DFT results

crystal & symmetry & case & theory & remark & result \\
\hline
AlCl⁻ formation through loss of neutral PH$_{3}$ in DEA to gaseous AlCl(PH$_{3}$) & - & - & r²SCAN-D4//ωB97X-D3(BJ) & not checked against measurements & reaction threshold energy from thermochemistry at 0 K -0.19 eV \\
an O vacancy near the interface of Si4O5N2 on Si(001) & - & 4.7 Å into the amorphous Si4O5N2 from interface 1, total charge 0, reaction: among the atoms of Si-Si + H2O, a step that breaks O-H and forms Si-H & r2SCAN & one path at one site in one model; a more direct path may be much lower; may include a change elsewhere in the stack; not checked against measurements & activation energy of the forward reaction 0.18 eV; E$_{TS}$ − E$_{FS}$ 3.53 eV \\
bare ruthenium(0001) & - & reaction [C6H17N2Si]* + Ru(C6H6)(chd) → [C6H17N2Si]Ru(C6H6)* + chd (Ru(C6H6)(chd) = (benzene)(1,3-cyclohexadiene)ruthenium) at a full inhibitor layer of bis(dimethylamino)dimethylsilane (bound by SiMe2(NMe2)2 → SiC6H17N2* + ½ H2; 1.9 per nm²), 1.57 nm² cell & optB88-vdW//r²SCAN+rVV10 & not checked against measurements; from a constrained structure, not a true saddle; the true top may be higher & TS energy relative to separated reactants 2.00 eV; ΔE‡ (from the adsorbed state) 2.90 eV \\
gaseous AuCl(PH3) & - & name: chloro(phosphine)gold & ωB97M-V//ωB97X-D3(BJ) & - & energy change of the cation on relaxation from the neutral geometry -0.06 eV \\
a-InGaZnO (In:Ga:Zn = 1:1:4) & - & O atom (bonded to 4 Zn at 1.94 to 2.27 Å), defect-free, quenched sample 3 & r²SCAN with semicore states & such values missed their lab check; a learned potential made the glass; the sign means little, as η is near 1 & oxygen-17 quadrupolar coupling C_Q 2.34 MHz \\
rutile TiO2 & P42/mnm & F on O's site, charge 0, spin 1/2, about Cs symmetry, nucleus: F with 3 Ti at 2.08 to 2.14 Å, part of the defect, 2.08 Å from the atom with the most spin & HSE06 & - & N↑ − N↓ in the atom's Voronoi cell 0.017 electrons; p-orbital spin population in the atom's PAW sphere 0.002 electrons \\
neutral B atom interacting with a neutral Si atom in vacuum & - & lowest electronic state found, the interaction energy over the bare nuclei's repulsion & scalar-relativistic r²SCAN & not checked against measurements & screening function φ(1.3 Å) 0.00521; screening function φ(1.4 Å) 0.00139; screening function φ(1.5 Å) -0.00140; screening function φ(1.6 Å) -0.00378 \\
Mo(CH$_{3}$NCH$_{2}$)/Mo(110) adsorption system & - & - & RPBE//rev-vdW-DF2 & the same calculation in rev-vdW-DF2 missed its lab check & formation energy (reference phases: Mo(s), CH$_{4}$(g), NH$_{3}$(g), H$_{2}$(g)) 2.92 eV \\
zinc-blende InP & No. 216 & P$_{In}$, in its lowest form at each charge & HSE06 & - & defect relaxation volume in charge state +1 at E$_{F}$ = E$_{VBM}$ -10.1 Å³; ΔV$_{rel}$ (q = +1, E$_{F}$ = E$_{C}$) 4.1 Å³; strain derivative of the defect formation energy, dE_f/dε, for biaxial tension in the (001) plane, q = +1, E$_{F}$ at the VBM 40 meV/%; minimum ∂E$_{form}$/∂ε over orientations, uniaxial tension along [110] with lateral relaxation, charge state +1, Fermi level at E$_{v}$ -7 meV/%; maximum strain derivative of the defect formation energy over orientations, uniaxial tension along [110], charge state +1, Fermi level at the VBM 47 meV/% \\
tetragonal NbAs & No. 109 & unsupported 0.69-nm-thick nanosheet with (100) faces, made, 4 atomic layers, with 2.4 H atoms/nm² adsorbed in an ordered layer on the top face & r2SCAN & - & separation of atomic planes 1 and 2 from the top after relaxation 1.630 Å; separation of atomic planes 2 and 3 from the top after relaxation 1.819 Å; separation of atomic planes 3 and 4 from the top after relaxation 1.634 Å \\
a-InGaZnO (In:Ga:Zn = 1:2:1) & - & O atom (bonded to 2 Ga and 1 Zn; 3.95 Å from the defect) at an O vacancy (charge +2; the missing O was bonded to 1 In and 2 Ga; nearest metals In at 1.8 Å, Ga at 1.9 Å, Ga at 2.2 Å, Ga at 3.5 Å and Zn at 3.7 Å) & r2SCAN & not checked against measurements; a learned potential made the glass; includes a lasting rearrangement of the glass; without the cell's charged background, about 0.2 eV higher per unit of positive charge; with the core hole its sign may differ & initial-state contribution to the O 1s binding energy shift from the average over O atoms in the defect-free film -0.24 eV; O 1s binding energy shift in the initial-state approximation, relative to the same atom without the defect -0.02 eV \\
am-In$_{2}$O$_{3}$ & - & O atom (bonded to 3 In at 2.10 to 2.13 Å), defect-free, quenched sample 4 & HSE06 on r²SCAN geometries & such values missed their lab check; a learned potential made the glass & oxygen-17 quadrupolar coupling C_Q 5.15 MHz \\